* YMg₂CP [P4mm]: DFT-LDA (remark: doubtful: it includes the strain energy of another functional's geometry) formation energy per atom -0.48 eV per atom